Computed values

Within GGA-PBEsol, the (110) surface of ZrNiB4 (Cmmm) (11.2 Å film) is found to have a WF of 5.37 eV. Ti2NbSn (Ama2) was studied in HSE06 hybrid DFT, where its computed band gap equals 0.00 eV. A neutral Ga vacancy (VGa) (3-fold site) in Ga2Al4N3P3 (#8) (24-atom cell, chemical potentials of the pure elements) was studied in r2SCAN meta-GGA, where its defect formation energy equals 4.75 eV. Within PET-OMat-S (machine-learned potential), Ti4MoCo3 (#123) is found to have a volume per atom of 13.9 A^3/atom. A sheet of InSbGeTe4 (R3m) (2 layers) was studied in HSE06 hybrid DFT, where its computed band gap equals 0.35 eV. A neutral Te vacancy (VTe) in CsCrTe2 (#166) (28-atom cell, chemical potentials of the pure elements) was studied in PET-OMat-S (machine-learned potential), where its defect formation energy equals 2.01 eV. Ta incorporated on the vanadium sublattice (Ta_V) in Zr2V3Ir (#166) (substituted fraction x = 1/12) was studied in GGA-PBEsol, where its substitution energy E_sub equals 0.21 eV. A (0001) film of CrCo3 (about 8 Å thick, with Ir for the outermost Co) was studied in PBEsol+SOC, where its WF equals 5.46 eV. A sheet of InSb3S2Te4 (P1) (1 layer) was studied in r²SCAN+D3(BJ) (remark: doubtful), where its E_vac − E_CBM equals 4.81 eV. The (1 0 0) facet of calcium tungstate (CaWO4) (#141) (film 11.0 angstroms in thickness) was studied in TASK, where its computed direct band gap equals 5.598 eV. Ti4MoSi3 (#65) was studied in r2SCAN meta-GGA, where its density of states within about 0.4 eV of the Fermi energy equals 0.733 states/eV per atom. the Ba2SrCa (1 1 0) surface (#216) (film 9.9 angstroms in thickness) was studied in GGA-PBEsol, where its E_surf equals 0.39 J/m2. MnFe2CoNi2 (#99) was studied in GGA-PBEsol, where its lattice parameter a equals 2.445 angstrom, its lattice parameter c equals 10.53 angstrom, its ρ_calc equals 9.049 g cm⁻³, its average nearest-neighbor distance ⟨dNN⟩ equals 2.421 angstrom and its shortest nearest-neighbor distance equals 2.374 angstrom. Within r2SCAN meta-GGA, the Ti2W2C3 (0 0 1) surface (#12) (film 10.3 angstroms in thickness) is found to have a WF of 4.06 eV. ScNi2Pt2Au (#44) was studied in MACE-MPA-0 (machine-learned potential), where its K0 equals 163 GPa. Ge incorporated on the Ta sublattice (GeTa) (site 1 of 2) in triclinic bismuth tantalate (substituted fraction x = 1/4) was studied in GGA-PBEsol (remark: doubtful: the moment doesn't fit the electron count, so bands are partly filled on this k-mesh), where its total spin moment per cell equals 0.889 Bohr magnetons and its maximum local spin moment equals 0.186 Bohr magnetons. The (010) surface of SnHgS2 (P-1) (10.4 Å film) was studied in HSEsol, where its WF equals 5.30 eV. Within HSEsol, the (11-20) surface of Co4Pd (R-3m) (6.3 Å film) (remark: doubtful: it includes the strain energy of another functional's geometry) is found to have an E_surf of 1.86 J/m2. Within PBEsol+U, SmTlSe2 (R-3m) is found to have a density of states within about 0.4 eV of the Fermi energy of 0.792 states/eV per atom, a spin polarization ratio near the Fermi energy of 30.12 % and a maximum local spin moment of 5.744 Bohr magnetons. A neutral Ca antisite on the Sr site (CaSr) (site 1 of 2) in Sr2CaPbS4 (#10) (32-atom cell, chemical potentials of the pure elements) was studied in DFT-LDA (remark: doubtful: it includes the strain energy of another functional's geometry), where its defect formation energy equals 0.13 eV. Within r2SCAN meta-GGA, a (001) film of NbRhPt3 (about 8 Å thick ({110} on the underlying tetragonal axes), with Ti for the outermost Nb) is found to have a WF of 4.95 eV. the Ti2V3C4 (0 0 1) surface (#12) (film 12.7 angstroms in thickness) was studied in HSE06 hybrid DFT, where its computed band gap equals 0.00 eV. Within GGA-PBEsol, BaGaAl (P4/nmm) is found to have an E_f of -0.43 eV atom⁻¹. Within GGA-PBEsol, MgHfPtPd (#216) is found to have a K0 of 157 GPa. Within GGA-PBEsol, a (0001)-oriented film of hafnium disilicide (HfSi2) (ca. 11 Å thick, outermost hafnium exchanged for zirconium) is found to have a WF of 3.47 eV. Ag incorporated on the Ti sublattice (AgTi) in n = 2 Ruddlesden–Popper Sr3Ti2O7 (10% Ag-doped) was studied in GGA-PBEsol, where its lattice parameter a equals 3.905 angstrom, its lattice parameter c equals 20.18 angstrom, its average bond length at the dopant site (6 nearest neighbors) equals 2.026 angstrom and its relative variation of the volume per atom equals 0.797 %. Within r²SCAN+SOC, the (010) surface of Y3BiTe2 (C2/m) (13.0 Å film) is found to have a density of states within about 0.2 eV of the Fermi energy of 0.629 states/eV per atom. A neutral Al-on-As antisite (site 4 of 5) in Ga2Al2BAs5 (Cm) (30-atom cell, from the pure elements) was studied in DFT-LDA (remark: doubtful: it includes the strain energy of another functional's geometry), where its defect formation energy equals 2.66 eV. the antiperovskite Sr3GeO (0 0 1) surface (#62) (film 7.1 angstroms in thickness) was studied in PBEsol+D3, where its E_vac − E_CBM equals 0.33 eV. A neutral Se vacancy (VSe) (site 1 of 3) in cadmium selenide (CdSe) (#160) (24-atom host supercell, Se-rich regime) was studied in r2SCAN meta-GGA, where its defect formation energy equals 3.14 eV. the MgIrCoAl (1 1 0) surface (#216) (film 4.2 angstroms in thickness) was studied in HSE06 hybrid DFT (remark: doubtful: it includes the strain energy of another functional's geometry), where its E_surf equals 1.19 J/m2. Within BEEF-vdW, a neutral Y vacancy (VY) in Y2Ir3Ga (#194) (calculated in a cell of 36 atoms) is found to have a density of states within about 0.4 eV of the Fermi energy of 0.719 states/eV per atom.